r²SCAN+rVV10 predicts that ordered SnTe$_{0.5}$Se$_{1.5}$ (Pmn2$_1$, No. 31) has an overall nucleus-to-nucleus thickness of the 2D sheet of 3.38 Å, a monolayer strain on release from the crystal of -0.4 %, a d$_{interlayer}$ (bulk) of 6.33 Å and a closest interlayer contact distance of 3.72 Å.